An Al dopant on a Sn site (Al_Sn) in Sn2 Ti1 V5 in No. 115 (1/8 substitution) was studied in PBEsol, where its near-Fermi-level density of states (DOS, window half-width ≈ 0.4 eV) equals 1.376 states/eV per atom.